{"formula": "clean monoclinic ZrO2(-111) surface", "case": "F atom (bonded to 2 Zr of the surface) of reacted hexafluorobutadiene (split into C4F4 (on O and Zr) and 2 × F (on Zr)), 0.75 nm⁻² coverage", "xc": "HSE06 ΔSCF on r2SCAN+rVV10 geometries", "remark": "not checked against measurements; other products may be lower", "F 1s CLS relative to the F atom bonded to C in gas-phase C4F6, d(F–C) 1.35 Å [eV]": -4.81}
{"formula": "bilayer of a-HfO2 on top of a-In3GaZn2O8", "case": "O vacancy with added 2 H (charge +4; 0.3 Å into the amorphous In3GaZn2O8 from the interface; nearest its centre are O at 1.1 Å, Zn at 1.3 Å and H at 2.4 Å) in a stack", "xc": "PBEsol on HSE06 geometries", "remark": "atoms' shifts narrowly missed their lab check; one small model of the interface; includes a wider rearrangement of the stack; the passivant doesn't stay bonded at the defect", "initial-state shift in the 4f binding energy of one hafnium atom caused by the defect centered 5.1 Å away [eV]": 0.74}
{"formula": "initially bare amorphous InGaZnO4, with O replaced by 2 F at 7.7 per nm²", "case": "recoil ejection of InF from the surface, kick along the outward normal to the group InF as a whole with ligands that it shared with its neighbours, which has 2 In-O, 3 In-F and 1 F-Zn bonds to the surface and whose In lies 1.78 Å below the highest atom, 1.16 nm² cell at 0 K", "xc": "RPBE on r2SCAN geometries", "remark": "not checked against measurements; a learned potential made the glass", "neutral InF removal energy at frozen geometry [eV]": 7.02}
{"formula": "zirconium disilicide (ZrSi2)", "sg": "Cmcm", "case": "isolated [100] wire in vacuum, 1.32 nm in diameter,, 30 atoms per unit cell, composition Zr10Si20", "xc": "r2SCAN meta-GGA", "fraction of bulk bonds broken in the ideal cut (bond cutoff 3.27 Å) [%]": 20, "fraction of atoms with CN < CN_bulk in the ideal bulk-truncated structure [%]": 57}
{"formula": "a-In2O3", "case": "O atom (bonded to 4 In; 2.63 Å from the defect) at interstitial H (charge -1; as a hydroxyl; nearest metals In at 2.5 Å, In at 2.6 Å, In at 2.8 Å, In at 2.9 Å and In at 3.3 Å)", "xc": "r2SCAN meta-GGA", "remark": "such values missed their lab check; a learned potential made the glass; it may ionize in a larger cell; metals trap two of the electrons, and in HSE06 such forms are almost never as stable as charge +1", "¹⁷O quadrupole coupling constant (C_Q) [MHz]": 4.16, "η (EFG)": 0.19}
{"formula": "initially bare Pd(100), after adsorbing 13.2 Cl per nm²", "case": "removal of one surface atom as PdCl2(g), 1.21 nm² cell", "xc": "rev-vdW-DF2//r2SCAN+rVV10", "remark": "not checked against measurements; a rebuilt layer, which a real surface needn't reach; an upper bound; its electronic state is in doubt; r2SCAN+rVV10's magnetism here may be an artefact", "removal energy of the most easily removed site found, with surface species providing any ligands [eV]": 2.87}
{"formula": "amorphous phase of In-Ga-Zn-O with 2:3:1 cation stoichiometry", "case": "O atom (bonded to 3 In and 1 Ga at 2.11 to 2.22 Å), quenched structure 3, no defects", "xc": "LAK on r2SCAN geometries", "remark": "such values missed their lab check; a learned potential made the glass; the sign means little, as η is near 1", "¹⁷O quadrupole coupling constant (C_Q) [MHz]": -2.18}
{"formula": "polar Pca2₁ Hf0.5Zr0.5O2 with cation-site fractions of 6.25% Sr and 6.25% W", "case": "relaxed lattice parameters and positions (zero stress), one Hf14Zr14Sr2W2O64 SQS, no configurational averaging", "xc": "r2SCAN+rVV10", "average AIM (Bader) charge of Sr [e]": 1.59, "average AIM (Bader) charge of Hf [e]": 2.73, "average AIM (Bader) charge of Zr [e]": 2.69, "average AIM (Bader) charge of W [e]": 3.13, "average AIM (Bader) charge of O [e]": -1.33}
{"formula": "fluorinated monoclinic HfO2(001), with 7.6 bridging F per nm²", "case": "surface O atom (bonded to 2 Hf, and to O of the adsorbate; level with the adsorbate-free surface's top heavy atom) beside adsorbed atomic O, coverage 0.95 per nm²", "xc": "r2SCAN ΔSCF on r2SCAN+rVV10 geometries", "remark": "its lab check passed, but had no case like this; one of several forms of this termination; the surface is metastable, as it has a lower form; less sure, as electrons probably drifted into a level that the hole pulls down", "O 1s BE (vs. E_vac of the adsorbate-free surface, one-point calibration to experiment) [eV]": 538.29, "ΔBE(O 1s) vs. the substrate peak [eV]": 1.85, "final-state contribution to the O 1s core-level shift relative to the substrate peak [eV]": 0.43}
{"formula": "the aqueous oxidation of the Ge-H bond of GeH(GeH3)(OH)-H (a cluster model of germanium) by H2O2", "case": "3 further explicit waters, etchant at 1 mol/L, multistep oxidation", "xc": "PBE0-D3(BJ)/SMD//B3LYP-D4", "remark": "this method missed its lab check; ωB97M-V's barriers for Ge and SiGe are far above those from measured etch rates", "free energy of activation ΔG_act (25 °C, max. rise from reactants or any prior minimum) [kJ/mol]": 143.4, "log10 of the Eyring rate constant per bond (s⁻¹) at 25 °C and 1 M etchant": -12.3}
{"formula": "Si28B6P4O75 glass (a borophosphosilicate with Si, B and P in the atomic proportions 14:3:2)", "case": "reaction B-O + H2S → B-SH + H-O of one molecule with one B-O bond, one typical scissile bond of 1.38 Å, first coordination shell of the attacked B: 3 O, of the leaving O: 1 B and 1 P subtending 142°", "xc": "r2SCAN on r2SCAN+rVV10 geometries", "remark": "the same calculation in r2SCAN+rVV10 missed its lab check on reaction energies; the glass is a bond-switching model", "ΔEr with respect to the isolated gas molecule and the empty glass host (exothermic if < 0) [eV]": 1.18}
{"formula": "amorphous SiO2 slab bearing 4.1 OH per square nanometer of surface", "case": "band of the rock of CH3 bonded to Si (the highest in wavenumber of 3 such; 2 modes per cell) at the reacting site after the step O-H* + SiMe3(NC4H8) → O-SiMe2(NC4H8)* + CH4, lateral cell size 1.5 nm²", "xc": "r2SCAN+rVV10", "remark": "one small patch, and a learned potential made the glass; the product may have lower forms", "band composition (share of the assigned motion) [%]": 65}
{"formula": "ordered Mg0.25Zn0.75Se", "sg": "P-43m", "case": "tin-on-selenium substitution (SnSe), ordered alloy, chemical potentials referenced to the elemental phases", "xc": "r2SCAN with HSE06 band edges", "remark": "not checked against measurements", "defect formation energy E^f for a mid-gap Fermi level [eV]": 4.27, "ground-state defect charge for EF − EV = Eg/2 [e]": 0.00}
{"formula": "intact Hf–O bond near the interface of non-crystalline HfO2 on a monolayer of MoS2", "case": "1.6 Å into the amorphous HfO2 from interface 1, total charge 0, reaction: Hf-O + H2 → Hf-H + H-O", "xc": "RPBE", "remark": "one path at one site in one model; not checked against measurements", "initial-state energy relative to the isolated neutral site and gas-phase H2 [eV]": 1.18, "energy of the transition state with respect to the neutral site plus free H2 [eV]": 1.76, "EFS relative to neutral site + H2(g) [eV]": 1.57}
{"formula": "O interstitial near the SiO2/4H-SiC(11-20) interface", "case": "0.6 Å from interface 1 in a-SiO2, bonded to 2 Si for q = +2 and to 2 Si for q = -2", "xc": "r2SCAN meta-GGA", "remark": "one site in one model; its rebonding leaves an atom further out short of a bond; the defect moves or rebonds away from this site; not converged with the cell's size; its depth differs with its charge; the same calculation in HSE06 missed its lab check", "Hubbard U of the defect level, U_eff, with q = -1 as the middle charge state [eV]": -0.52}
{"formula": "2H-MoTe2 (P63/mmc) with I on 6.25% of the Te sites (1.6×10²¹ cm⁻³)", "case": "bulk layered crystal, periodic array of neutral dopants, at the undoped r2SCAN+rVV10 lattice, site symmetry 3m, no spin-orbit coupling", "xc": "LAK on r2SCAN+rVV10 geometries", "remark": "not checked against measurements; another form is close in energy, and other methods may prefer it; its carriers are neither clearly free nor bound", "energy of the K conduction valley above the CBM, undoped host [eV]": 0.171, "E_VBM − Ev(K) in the undoped host [eV]": 0.025, "shift on doping of the K hole-valley depth below the valence band maximum [eV]": -0.141}
{"formula": "clean Si(111)-(2×2) with adatoms", "case": "reaction InCl3(g) → InCl2* + Cl* (dissociative adsorption; InCl2 goes to the Si rest atom and Cl to the Si adatom) at an adatom and the nearest rest atom (bare Si and bare Si), 1.54 nm² slab cell", "xc": "RPBE//r2SCAN+rVV10", "remark": "not checked against measurements", "overall reaction energy, from the separated reactants to the product [eV]": -1.92}
{"formula": "the gas-phase oxidative addition Rh(acac) + HF → RhH(acac)F", "case": "acac: acetylacetonate", "xc": "ωB97M-V//ωB97X-D3(BJ)", "remark": "this method missed its lab check on activation energies; a ground state's spin is unsure", "enthalpy of activation at 298 K (singlet pathway, from separated reactants) [kJ/mol]": 3.3}
{"formula": "amorphous indium-gallium oxide (1:2 In:Ga)", "case": "In atom (bonded to 6 O; 3.99 Å from the defect) at interstitial H (charge +1; as a hydroxyl; nearest metals Ga at 2.2 Å, Ga at 2.4 Å, Ga at 2.7 Å, Ga at 2.7 Å and Ga at 2.8 Å)", "xc": "r2SCAN meta-GGA", "remark": "such values missed their lab check, which had only other elements; a learned potential made the glass; includes a lasting rearrangement of the glass", "quadrupole coupling constant C_Q of ¹¹⁵In [MHz]": -272, "η (EFG)": 0.62}
{"formula": "amorphous In-Zn oxide (In:Zn = 5:1)", "case": "O atom (neighbours Zn at 2.00 Å (which has 4 O), In at 2.11 Å (5 O), In at 2.19 Å (6 O), In at 2.41 Å (5 O); 3.24 Å from the defect) at an O vacancy (charge 0; the missing O was bonded to 3 In; nearest metals In at 1.7 Å, In at 1.8 Å, In at 2.1 Å, In at 3.5 Å and In at 3.8 Å)", "xc": "HSE06 ΔSCF on r2SCAN geometries", "remark": "not checked against measurements; a learned potential made the glass; it may ionize in a larger cell", "O 1s core-level binding energy shift relative to the O average in the defect-free film [eV]": 0.02}
{"formula": "amorphous In-Ga oxide (In:Ga = 1:1)", "case": "Ga atom (bonded to 4 O; 3.26 Å from the defect) at interstitial H (charge -1; as a hydroxyl; nearest metals Ga at 2.4 Å, In at 2.5 Å, In at 2.6 Å, Ga at 3.1 Å and In at 3.2 Å)", "xc": "HSE06 on r2SCAN geometries", "remark": "such values missed their lab check; a learned potential made the glass; metals trap two of the electrons, and in HSE06 such forms are almost never as stable as charge +1; includes a lasting rearrangement of the glass", "⁷¹Ga quadrupole coupling constant (C_Q) [MHz]": -18.9}
{"formula": "cleavage of the Si–N bond of the silicon nitride cluster model Si(NH2)3-NH2 by H3PO4 in aqueous solution", "case": "microsolvated by 6 extra waters, 1 mol/L etchant, associative route", "xc": "r2SCAN-D4/SMD//B3LYP-D4", "remark": "this method missed its lab check; ωB97M-V's Si-N barriers are far below those from measured etch rates", "free energy of activation ΔG_act (25 °C, max. rise from reactants or any prior minimum) [kJ/mol]": 47.0, "log10 of the Eyring rate constant per bond (s⁻¹) at 25 °C and 1 M etchant": 4.6}
{"formula": "adsorbed atomic H layer on the Mo(100) face", "case": "hydrogen coverage 10.1 nm⁻²", "xc": "r2SCAN+rVV10 on rescaled rev-vdW-DF2 geometries", "remark": "the same calculation in rev-vdW-DF2 missed its lab check on pure metals", "average adsorption energy per H atom with respect to ½ H2(g), negative for exothermic adsorption [eV]": -0.68}
{"formula": "H2O(ads) → OH(ads) + H(ads) on acetylacetonate-covered Ir(111) (3.1 ligands/nm²)", "case": "1.61 nm² cell, acac: acetylacetonate", "xc": "rev-vdW-DF2", "remark": "this method missed its lab check on clean surfaces' barriers; the layer has a lower arrangement that the search missed; the barrier may be too high, as the path starts above the reactants' lowest state; counts from the reactant's rearranged layer; the top may be too high, as its layer is in a higher form than the reactant's; the search may have missed a lower arrangement of the layer; the clean surface's cell may differ in width", "TS energy shift, covered minus clean surface, gas-referenced [eV]": -0.22}